PET-MAD-S 1.6 (machine-learned potential) gives Pt5Ag3 (space group R-3m) an elastic modulus C$_{44}$ of 31.87 GPa, a Poisson's ratio (Voigt–Reuss–Hill average) of 0.361, a polycrystalline longitudinal sound velocity of 3.879 km s⁻¹, a S-wave velocity of the polycrystalline material of 1.810 km s⁻¹ and a θ$_D$ from elastic constants of 241.1 K.
BEEF-vdW gives K2Bi2O2SSe (space group P4mm) a direction-averaged hole mass m$_h$ (harmonic mean) of 1.086 m_0.
rVV10 predicts that PTiW (space group Pmmn) has an average DOS within approximately ±0.2 eV of the Fermi level of 0.638 states/eV per atom.
r²SCAN predicts that AsK$_4$Na$_2$P (space group P-6m2) (remark: without LO-TO splitting) has a highest phonon wavenumber at q = 0 (without LO–TO splitting) of 173 cm⁻¹.
GGA-PBEsol predicts that CN$_3$Nb$_2$Ta$_2$ (space group P3m1) (at the lattice parameters of Nb$_2$Mo$_2$CN$_3$) has an average DOS within approximately ±0.2 eV of the Fermi level of 0.484 states/eV per atom.
MS-B86bl predicts that BaPb$_2$Te$_3$ (space group P-3m1) has a direction-averaged hole mass m$_h$ (harmonic mean) of 0.329 m_0.
AM05 predicts that PdPtZn$_{10}$ (space group C2/m) (remark: doubtful: it includes the strain energy of another functional's geometry) has an E$_f$ of -0.2 eV per atom.
vdW-DF-cx predicts that Co$_4$Ga$_3$In$_3$Mn$_2$ (space group I4/mmm) has an average DOS within approximately ±0.4 eV of the Fermi level of 0.657 states/eV per atom, a spin polarization near the Fermi level of -12.02 % and a maximum atom-resolved spin moment of 2.798 Bohr magnetons.